We ran HSE06 on r2SCAN geometries on an O atom (bonded to 2 In and 1 Zn; 1.61 Å from the defect) at interstitial H (charge -1; as a hydroxyl; nearest metals Ga at 2.6 Å, Zn at 2.6 Å, Zn at 2.8 Å, In at 2.9 Å and In at 3.1 Å) in InGaZnO4 in the amorphous state (remark: such values missed their lab check; a learned potential made the glass; metals trap two of the electrons, and in HSE06 such forms are almost never as stable as charge +1) and found that its ¹⁷O quadrupolar coupling constant C_Q is 3.20 MHz.
We ran r²SCAN on an O atom (bonded to 1 In and 2 Zn; to 1 In and 3 Zn without the defect; 1.78 Å from the defect) at interstitial H (charge -1; as a hydroxyl; nearest metals In at 2.3 Å, Zn at 2.5 Å, In at 2.6 Å, Zn at 2.8 Å and In at 2.9 Å) in amorphous InGaZnO_x (In/Ga/Zn molar ratio 4/2/3) (remark: such values missed their lab check; a learned potential made the glass; metals trap two of the electrons, and in HSE06 such forms are almost never as stable as charge +1; includes a lasting rearrangement of the glass) and found that its ¹⁷O quadrupolar coupling constant C_Q is 3.60 MHz and its quadrupolar asymmetry parameter η_Q is 0.69.
We ran HSE06 on r2SCAN geometries on an O atom (bonded to 1 In and 2 Ga; 3.45 Å from the defect) at an O vacancy (charge 0; the missing O was bonded to 1 In and 2 Ga; nearest metals Ga at 1.6 Å, Ga at 1.9 Å, In at 2.0 Å, Ga at 3.2 Å and In at 3.2 Å) in amorphous In-Ga oxide (In:Ga = 3:1) (remark: such values missed their lab check; a learned potential made the glass) and found that its ¹⁷O quadrupolar coupling constant C_Q is 6.26 MHz.
We ran HSE06 on r2SCAN geometries on an O atom (bonded to 3 In; to 4 In without the defect; 3.26 Å from the defect) at an O vacancy (charge 0; the missing O was bonded to 3 In; nearest metals In at 1.3 Å, In at 2.2 Å, In at 3.0 Å, Zn at 3.3 Å and In at 3.3 Å) in amorphous InGaZnO_x (In/Ga/Zn molar ratio 5/1/6) (remark: such values missed their lab check; a learned potential made the glass; includes a lasting rearrangement of the glass) and found that its ¹⁷O quadrupolar coupling constant C_Q is 5.96 MHz.
When an O atom (bonded to 3 In and 1 Zn at 1.89 to 2.19 Å) in amorphous InGaZnO_x (In/Ga/Zn molar ratio 2/1/1) (defect-free, melt-quenched sample 7) is calculated with r2SCAN with semicore states (remark: such values missed their lab check; a learned potential made the glass), the ¹⁷O quadrupolar coupling constant C_Q is 1.55 MHz.
We ran HSE06 on r2SCAN geometries on an O atom (bonded to 1 In, 1 Ga and 1 Zn; to 1 In, 1 Ga and 2 Zn without the defect; 3.18 Å from the defect) at an O vacancy (charge +2; the missing O was bonded to 1 In and 2 Ga; nearest metals Ga at 2.1 Å, In at 2.4 Å, Ga at 2.5 Å, Ga at 3.2 Å and Ga at 3.4 Å) in amorphous In-Ga-Zn oxide (In:Ga:Zn = 1:2:1) (remark: such values missed their lab check; a learned potential made the glass) and found that its ¹⁷O quadrupolar coupling constant C_Q is 2.45 MHz.
We ran r²SCAN on an O atom (of a hydroxyl; neighbours Ga at 1.85 Å (which has 4 O), Ga at 2.10 Å (5 O); H at 0.978 Å; 0.98 Å from the defect) at interstitial H (charge -1; as a hydroxyl; nearest metals Ga at 2.4 Å, Ga at 2.6 Å, Ga at 2.7 Å, Ga at 2.8 Å and Ga at 2.9 Å) in Ga2O3 in the amorphous state (remark: such values missed their lab check; a learned potential made the glass; metals trap two of the electrons, and in HSE06 such forms are almost never as stable as charge +1; includes a lasting rearrangement of the glass; the sign means little, as η is near 1) and found that its ¹⁷O quadrupolar coupling constant C_Q is -5.45 MHz and its quadrupolar asymmetry parameter η_Q is 0.92.